Simulation summary

HfGeO4 in C2/c, In substituting for Hf, 1 in 4 by r2SCAN meta-GGA => total spin magnetic moment of the cell 0.999 μ_B, largest atomic spin magnetic moment 0.091 μ_B
Nb4Mn5Al in P4/mmm, neutral Mn vacancy (next to 6 Mn and 8 Nb), 40-atom cell by DFT (PBEsol) (remark: doubtful) => total spin magnetic moment of the cell 5.058 μ_B
Cd3SSe2 in P3m1, P-for-Se substitution (P_Se) (site 2 of 4), 8.33% P by DFT (PBEsol) (remark: doubtful: the moment doesn't fit the electron count, so bands are partly filled on this k-mesh) => total spin magnetic moment of the cell 0.552 μ_B, largest atomic spin magnetic moment 0.076 μ_B
lead zirconate titanate 50/50 (Pb2ZrTiO6) in Pmm2, F-for-O substitution (F_O) (next to 2 Ti), 8.33% F by optB88-vdW => total spin magnetic moment of the cell 0.958 μ_B, largest atomic spin magnetic moment 0.696 μ_B